Simulation summary

We ran DFT-PBEsol on AsAu2BaPSr in C222_1, no. 20 (remark: doubtful: it relaxed to a cell whose proportions differ from the given one's by over 8%) and found that its electronic density of states near the Fermi level (within about 0.4 eV) is 0.272 states/eV per atom and its ΔE_mix vs. I-4m2 BaSrAu2P2 and I-4m2 BaSrAu2As2 is 2.049 meV per atom.
When the (110) surface plane of Cu2GaY2 in Cmmm, no. 65 (11.6-Å-thick slab) is calculated with SG4, the vacuum work function is 2.95 eV.
We ran DFT-r2SCAN on MoN2Na4O2 in P-1, no. 2 and found that its E_form is -1.30 eV atom⁻¹.
When AgPtRh in P4/nmm, no. 129 is calculated with PET-OMAD-S (machine-learned potential), the B_0 is 200 GPa.
We ran DFT-PBEsol on CrMo7N8 in P3m1, no. 156 and found that its E_form is -0.60 eV atom⁻¹.
When the neutral magnesium vacancy (9-fold site) in BaGa2Mg5 in Immm, no. 71 (supercell of 32 atoms) is calculated with DFT (LDA), the electronic density of states near the Fermi level (within about 0.4 eV) is 0.455 states/eV per atom.
We ran DFT-HSE06 on Ag2GaInZn2 in Pm, no. 6 and found that its theoretical bandgap is 0.00 eV.
We ran DFT-PBEsol on a neutral interstitial oxygen atom in La2MgPd2 in P4/mbm, no. 127 (supercell of 30 atoms) and found that its electronic density of states near the Fermi level (within about 0.4 eV) is 0.660 states/eV per atom.